Relaxed structures from a DFT study of Ge on Si's site next to Hf on Si's site in Si3N4 (P63/m)

They can include metastable forms and reference structures, such as a clean host or a free molecule. Learned potentials proposed many of the starting structures, and made any amorphous part.

A periodic cell (GeHfN96Si70, charge -2), relaxed in HSE06:
168
Lattice="0 -13.173 0 11.4082 -6.5865 0 -3.8027 6.5865 11.6245" pbc="T T T"
N 4.807 -8.73 0.642
N 8.622 -15.303 0.74
Si 5.376 -14.695 0.727
Si 10.04 -14.33 0.742
N 5.219 -12.962 0.72
N 8.99 -11.346 0.73
N 1.391 -11.18 0.724
Si 7.447 -10.561 0.724
Si -0.204 -10.504 0.726
N 7.854 -8.943 0.725
N 0.001 -8.791 0.724
Si 1.592 -8.108 0.717
Si 9.31 -8.146 0.721
Hf 6.455 -7.457 0.717
N 1.421 -6.381 0.718
N 8.931 -6.422 0.728
N 5.086 -4.384 0.729
Si 3.512 -3.81 0.726
N 1.025 -2.195 0.71
N 3.749 -2.104 0.721
Si 2.374 -1.106 0.708
Si 6.074 -5.116 1.984
N 10.409 -17.612 2.175
Si 7.812 -15.823 2.186
N 6.235 -15.105 2.177
N 2.318 -13.37 2.168
N 10.046 -13.401 2.205
Si 5.2 -12.044 2.183
Si 2.201 -11.651 2.186
Si 9.831 -11.69 2.184
N 3.803 -11.056 2.2
N 6.594 -11.007 2.181
Ge 4.06 -9.249 2.182
N 2.37 -8.541 2.194
N 10.114 -8.518 2.203
Si 1.39 -5.437 2.18
Si 8.964 -5.416 2.182
N 0 -4.407 2.172
N 2.745 -4.37 2.186
N 7.643 -4.339 2.202
Si 0.245 -2.7 2.177
N 6.129 -6.71 2.553
N 8.619 -15.322 3.643
Si 5.392 -14.709 3.631
N 5.221 -12.979 3.643
N 1.378 -11.187 3.641
N 8.983 -11.219 3.625
Si -0.212 -10.509 3.638
Si 7.399 -10.497 3.633
Si 9.215 -8.097 3.628
N 1.411 -6.383 3.639
N 9.034 -6.375 3.636
N 5.208 -4.536 3.614
Si 3.629 -3.912 3.62
N 1.037 -2.204 3.629
N 3.793 -2.18 3.612
Si 2.413 -1.158 3.6
Si 10.032 -14.337 3.652
N -0.008 -8.795 3.66
N 7.63 -8.786 3.672
Si 1.579 -8.109 3.651
N 4.87 -8.805 3.766
Si 6.233 -7.75 3.806
Si 6.001 -5.057 5.044
N 2.373 -0.205 5.034
Si 5.184 -12.027 5.089
Si 2.203 -11.654 5.099
N 3.798 -10.996 5.118
N 6.593 -11.011 5.088
N 2.425 -8.564 5.105
N -1.403 -6.792 5.096
Si 1.392 -5.429 5.084
Si 8.982 -5.43 5.087
Si -1.592 -5.072 5.082
N -0.003 -4.402 5.072
N 2.791 -4.415 5.079
N 7.61 -4.391 5.091
Si 0.21 -2.69 5.065
Si 7.813 -2.681 5.08
N -1.369 -1.973 5.084
N 6.236 -1.964 5.087
N -1.018 2.174 5.093
Si 4.007 -9.284 5.151
N 6.207 -6.781 5.223
N 8.626 -15.35 6.531
N 5.216 -12.973 6.542
N 1.377 -11.195 6.548
N 8.976 -11.203 6.53
Si -0.204 -10.5 6.549
Si 7.389 -10.502 6.541
Si 9.192 -8.108 6.531
Si -1.382 -7.745 6.542
N 1.411 -6.382 6.536
N 9.029 -6.383 6.54
N 5.188 -4.607 6.542
Si 3.602 -3.919 6.528
N 1.019 -2.2 6.504
N 3.8 -2.2 6.505
Si 5.393 -1.526 6.533
Si 2.414 -1.164 6.462
N -0.001 -8.779 6.551
N 4.819 -8.778 6.598
N 7.6 -8.788 6.561
Si 1.591 -8.108 6.554
Si 6.217 -7.745 6.618
N 2.378 -0.209 7.862
Si 5.171 -12.022 7.996
N 3.796 -10.987 8.01
N 6.584 -11.007 7.992
Si 4.002 -9.276 8.036
N 2.43 -8.543 8.005
N -1.425 -6.789 7.985
N 6.208 -6.787 8.044
Si 1.385 -5.434 7.989
Si -1.595 -5.067 7.981
Si 6.02 -5.064 7.989
N -0.005 -4.406 7.959
N 2.793 -4.422 7.986
N 7.614 -4.395 7.99
Si 0.202 -2.693 7.953
Si 7.821 -2.68 7.98
N -1.381 -1.982 7.975
N 6.238 -1.972 7.982
Si -2.406 1.158 7.991
Si 2.188 1.518 8.046
N -1.014 2.183 7.998
Si 2.407 -1.176 9.284
Si 7.391 -10.512 9.446
N 7.604 -8.797 9.443
Si -1.386 -7.732 9.438
N 1.399 -6.377 9.441
N -2.423 -4.601 9.43
Si 3.603 -3.917 9.441
N 1.018 -2.218 9.378
N 3.814 -2.205 9.396
Si -2.213 -1.529 9.433
Si 5.403 -1.515 9.436
N -2.38 0.199 9.439
N 5.231 0.207 9.443
N -2.766 4.4 9.421
N -0.01 -8.757 9.454
N 4.82 -8.74 9.465
Si 1.586 -8.108 9.456
Si 6.233 -7.752 9.47
N 5.189 -4.624 9.453
N 1.397 2.049 9.473
Si -0.177 2.684 9.456
N 2.376 -0.103 10.511
Si 5.157 -12.006 10.896
N 6.605 -11.031 10.905
N 3.842 -10.92 10.892
Si 4.011 -9.234 10.917
N 2.433 -8.517 10.905
N -1.462 -6.764 10.878
N 6.242 -6.811 10.908
Si 1.387 -5.427 10.895
Si 6.028 -5.1 10.896
Si -1.586 -5.04 10.887
N 0.007 -4.388 10.874
N 2.806 -4.434 10.892
N 7.605 -4.403 10.888
Si 0.221 -2.661 10.865
Si 7.848 -2.696 10.87
N -1.387 -1.981 10.878
N 6.305 -1.934 10.861
Si -2.412 1.156 10.89
N -1.061 2.225 10.889
Si 2.273 1.479 11.093
